We ran detailed balance with unit sticking on RPBE//rev-vdW-DF2 on Cl atom adsorbed on the Mo(111) surface (remark: the same calculation in rev-vdW-DF2 missed its lab check on binding energies) and found that its log10 of the desorption rate constant in s⁻¹ (200 °C) is -27.2, its log10 of the desorption rate constant in s⁻¹ (300 °C) is -20.1 and its log10 of the desorption rate constant in s⁻¹ (400 °C) is -15.0.
We ran harmonic transition-state theory on optB88-vdW//rev-vdW-DF2 on the reaction Ta(NH)Cl4* → Ta(HCl)NCl3* on N-terminated ε-TaN(10-11) (remark: the same calculation in rev-vdW-DF2 missed its lab check on barriers; the barrier may be too low, as DFT didn't follow the whole path; the barrier may be far too high, as the path may not begin at the reactant's lowest pose) and found that its log10 of the backward rate constant in s⁻¹ (300 °C) is 0.2.
We ran transition-state theory on HSE06-D3(BJ)//r2SCAN+rVV10 on the reaction SiH2(g) + CH3* → CH2(SiH3)* (insertion in a surface bond) at a surface C atom on otherwise H-terminated 4H-SiC(0001̄) (next to an H-covered C atom, in-plane cell area 0.98 nm²) (remark: not checked against measurements; a structure isn't fully relaxed) and found that its log10 of the rate of crossing the barrier in s⁻¹ (from the gas at 1 Torr, per free site, 1100 °C) is 1.5, its log10 of the rate of crossing the barrier in s⁻¹ (from the gas at 1 Torr, per free site, 1350 °C) is 1.8 and its log10 of the rate of crossing the barrier in s⁻¹ (from the gas at 1 Torr, per free site, 1600 °C) is 2.0.
We ran r2SCAN on H at a vacancy trap on the Ru sublattice of tetragonal RuO₂ (P4₂/mnm, no. 136) (H adjacent to 1 O) (remark: run without spin, though r2SCAN would give the crystal moments; rough, from a coarse k-mesh) and found that its relaxation volume is 0.5 Å³.
When a surface C atom (bonded to 3 H, and to C of the adsorbate; 0.1 Å above the adsorbate-free surface's top heavy atom) beside reacted CO2 (turned into C2H3O2 (with CH3 from the slab, on Si)) on CH₃-functionalized a-SiO₂ with 4.1 Si-CH₃ sites per nm² (coverage 0.69 × 10¹⁴ cm⁻²) is calculated with r2SCAN on r2SCAN+rVV10 geometries (remark: one small patch, and a learned potential made the glass; other products may be lower), the Bader charge of C (ground state) is 0.00 e and the Bader charge of C (with the core hole, counting its charge) is -1.14 e.
We ran detailed balance with unit sticking on optB88-vdW//rev-vdW-DF2 on CH₃CHCH₂ on the mixed cobalt/silicon-terminated CoSi₂ (110) surface (remark: the same calculation in rev-vdW-DF2 missed its lab check on binding energies) and found that its log10 of the desorption rate constant in s⁻¹ (200 °C) is 3.2, its log10 of the desorption rate constant in s⁻¹ (300 °C) is 5.7 and its log10 of the desorption rate constant in s⁻¹ (400 °C) is 7.5.
We ran ωB97X-D3(BJ) on gaseous [InF3]2 (name: indium trifluoride dimer) and found that its zero-point energy is 0.331 eV, its lowest harmonic wavenumber is 30 cm-1 and its highest harmonic wavenumber is 661 cm-1.
When SiCl₂CH₃* decomposition to CH₃* + SiCl₂* on an Ni-terminated δ-Ni₂Si(100) slab with axes labelled so that b < a < c is calculated with rev-vdW-DF2 (remark: not checked against measurements), the reaction energy (each species adsorbed separately) is 0.51 eV.
When a surface O atom (bonded to 2 Ru, and to Ti of the adsorbate; 0.5 Å above the adsorbate-free surface's top heavy atom) beside intact adsorbed TiI4 on Ru(0001)-p(2×2)-O (θ = 1/4, hcp sites) (coverage 0.99 × 10¹⁴ cm⁻²) is calculated with RPBE ΔSCF on r2SCAN+rVV10 geometries (remark: its lab check passed, but had no case like this; partly dissociated, with a bond stretched by over 18%; at best metastable, as a reacted form is lower; a bond of the surface opens), the core-level O 1s binding energy (from the Fermi level, calibrated to one measured line) is 530.15 eV.
When a C atom (in C2H5S; bonded to 3 H and C) of reacted EtSH (split into C2H5S (on In) and H (on O)) on OH-terminated bixbyite In₂O₃(111) with a bridging OH density of 3.4 nm⁻² (coverage 0.56 × 10¹⁴ cm⁻²) is calculated with HSE06 ΔSCF on r2SCAN+rVV10 geometries (remark: its lab check passed, but had no case like this; other products may be lower), the core-level C 1s binding energy (from the vacuum level of the adsorbate-free surface, calibrated to one measured line) is 289.36 eV.
When a Zn atom (bonded to 5 O; 3.62 Å from the defect) at an O vacancy holding two H (charge 0; as two H on metals; the missing O was bonded to 3 In and 1 Ga; nearest metals Ga at 1.7 Å, In at 2.1 Å, In at 2.3 Å, In at 2.6 Å and Zn at 3.4 Å) in amorphous InGaZnO₄ (a-InGaZnO₄) is calculated with LAK on r2SCAN geometries (remark: such values missed their lab check; a learned potential made the glass), the quadrupole coupling C_Q of ⁶⁷Zn is 32.6 MHz.
When randomly distributed Si_Ti substitutional defects in cubic TiN (Fm3̄m, no. 225) (Ti-site fraction 12%, overall site fraction 5.8/100) is calculated with PBEsol, the density is 5.39 g/cm³ and the volume change from the perfect crystal with as many sites (uncertain by 0.5 points or more) is -1.5 %.
When a free-standing (111) slab, 1.98 nm thick, of orthorhombic TiSi₂ (Fddd, no. 70) (a < b < c, 32 atomic layers thick, both surfaces Si-terminated, cut 0.28 Å above the next Si plane, T = 300 K, transport along [101̄]) is calculated with r2SCAN (remark: not checked against measurements; partly reconstructed from the ideal cut), the ballistic conductance per width is 10.8 G₀/nm, the ballistic conductance per cross-sectional area is 0.423 ×10¹⁵ S/m², the ratio to the bulk's ballistic conductance per area is 0.726 and the ratio to the bulk's conductivity (at the same constant relaxation time) is 0.448.
When the reaction Ru(C6H6)(chd)(g) + SiCl4(g) + H2(g) → RuSi(s) + 2 C6H6(g) + 4 HCl(g) (chd: 1,3-cyclohexadiene) is calculated with optB88-vdW//rev-vdW-DF2 (remark: this method missed its lab check, putting depositions too far uphill), the electronic reaction energy is 0.93 eV, the reaction free energy with each gas at 1 bar (200 °C) is -1.39 eV, the reaction free energy with each gas at 1 bar (300 °C) is -1.83 eV and the reaction free energy with each gas at 1 bar (400 °C) is -2.26 eV.
We ran scalar-relativistic r2SCAN on an isolated pair of neutral He and Y atoms (lowest electronic state found, head-on collision, by centre-of-mass energy) (remark: not checked against measurements) and found that its distance of closest approach (at 1000 eV) is 0.2525 Å and its distance of closest approach (at 3000 eV) is 0.143 Å.
When Ru_i in amorphous Ga₂O₃ (charge -1, Fermi level at the gap centre, ⟨lowest-energy site⟩ averaged over the simulation cells) is calculated with r2SCAN+rVV10 on r2SCAN geometries (remark: not checked against measurements; a learned potential made the glass; charge or spin leaves the guest in some cells), the solution energy (against bulk Ru) is 3.97 eV and the solution energy (against a free Ru atom) is -2.70 eV.